Calculations on the 193Ir Mössbauer parameters of Ba₃YIr₂O₉ (#164) with r²SCAN yield an isomer shift against Ir metal (Ir) of -0.75 mm/s.

With r²SCAN, we obtain for the 193Ir Mössbauer parameters of IrAsS (#31) an isomer shift against Ir metal (Ir) of -0.28 mm/s.

With r²SCAN, we obtain for the 193Ir Mössbauer parameters of Sr₂IrN₂ (#139) an isomer shift against Ir metal (Ir) of 2.91 mm/s.

With r²SCAN, we obtain for the 193Ir Mössbauer parameters of Fe₃Ir (#194) an isomer shift against Ir metal (Ir) of 1.24 mm/s.

With r²SCAN, we obtain for the 193Ir Mössbauer spectrum of Rh7IrPt4 (P-3m1) an isomer shift against Ir metal (Ir) of 0.44 mm/s.

Calculations on the 193Ir Mössbauer parameters of La₂Ir₂Sn (#71) with r²SCAN yield an isomer shift against Ir metal (Ir) of 1.28 mm/s.

With r²SCAN, we obtain for the 193Ir Mössbauer parameters of Sc₅IrAu₂ (#55) an isomer shift against Ir metal (Ir) of 2.74 mm/s.

With r²SCAN, we obtain for the 193Ir Mössbauer parameters of Co₅Ir (#12) an isomer shift against Ir metal (Ir) of 0.40 mm/s.

Calculations on the 193Ir Mössbauer parameters of MnFeIrSi (#216) with r²SCAN yield an isomer shift against Ir metal (Ir) of 0.45 mm/s.

Calculations on the 193Ir Mössbauer spectrum of Ag2IrO4 (C2/m) with r²SCAN yield an isomer shift against Ir metal (Ir) of 0.39 mm/s.

Calculations on the 193Ir Mössbauer spectrum of Mg3IrPd2Sn3 (P-62m) with r²SCAN yield an isomer shift against Ir metal (Ir) of -0.31 mm/s.

Calculations on the 193Ir Mössbauer parameters of Zr₂Ni₅Ir (#55) with r²SCAN yield an isomer shift against Ir metal (Ir) of 1.14 mm/s.

Calculations on the 193Ir Mössbauer parameters of Mg₃IrAl₃Ge₂ (#189) with r²SCAN yield an isomer shift against Ir metal (Ir) of 1.02 mm/s.

Calculations on the 193Ir Mössbauer parameters of TaIrSn (#216) with r²SCAN yield an isomer shift against Ir metal (Ir) of 1.12 mm/s and a quadrupole splitting (Ir) of 0.00 mm/s.

With r²SCAN, we obtain for the 193Ir Mössbauer spectrum of Y2IrAgGa4 (Amm2) an isomer shift against Ir metal (Ir) of -0.06 mm/s.

With r²SCAN, we obtain for the 193Ir Mössbauer parameters of Ni₄IrPd (#123) an isomer shift against Ir metal (Ir) of 0.64 mm/s.

With r²SCAN, we obtain for the 193Ir Mössbauer parameters of Sc₄IrCu₂Al (#166) an isomer shift against Ir metal (Ir) of 2.50 mm/s.

With r²SCAN, we obtain for the 193Ir Mössbauer parameters of AgCuIrF₆ (#102) an isomer shift against Ir metal (Ir) of -3.00 mm/s.

Calculations on the 193Ir Mössbauer parameters of CrFe₄Ir (#216) with r²SCAN yield an isomer shift against Ir metal (Ir) of 0.24 mm/s and a quadrupole splitting (Ir) of 0.00 mm/s.

Calculations on the 193Ir Mössbauer parameters of MoIr (#123) with r²SCAN yield an isomer shift against Ir metal (Ir) of 1.02 mm/s.

With r²SCAN, we obtain for the 193Ir Mössbauer parameters of Y₂NiIr (#225) an isomer shift against Ir metal (Ir) of 2.16 mm/s and a quadrupole splitting (Ir) of 0.00 mm/s.

With r²SCAN, we obtain for the 193Ir Mössbauer parameters of SrIr₂Al₁₀ (#63) an isomer shift against Ir metal (Ir) of 0.13 mm/s.

With r²SCAN, we obtain for the 193Ir Mössbauer parameters of TaRhIr (#194) an isomer shift against Ir metal (Ir) of 0.48 mm/s.

With r²SCAN, we obtain for the 193Ir Mössbauer parameters of Sr₂CaIrO₆ (#87) an isomer shift against Ir metal (Ir) of 1.07 mm/s.